First-principles data

wurtzite GaN, Ca_Ga-Fᵢ pair, in the q = -2 charge state / r2SCAN meta-GGA (remark: such values missed their lab check) / initial-state N 1s binding-energy shift from the perfect crystal (one atom 2.1 Å from the defect's centre) -1.93 eV / initial-state N 1s binding-energy shift from the perfect crystal (mean over 2 atoms 2.2 Å from the defect's centre) -2.09 eV / initial-state N 1s binding-energy shift from the perfect crystal (one atom 3.1 Å from the defect's centre, the lower in value of 2 sorts there) -1.14 eV / initial-state N 1s binding-energy shift from the perfect crystal (mean over 2 atoms 3.1 Å from the defect's centre, the higher in value of 2 sorts there) -1.06 eV / initial-state N 1s binding-energy shift from the perfect crystal (one atom 3.3 Å from the defect's centre) -1.76 eV / initial-state N 1s binding-energy shift from the perfect crystal (one atom 3.6 Å from the defect's centre) -0.48 eV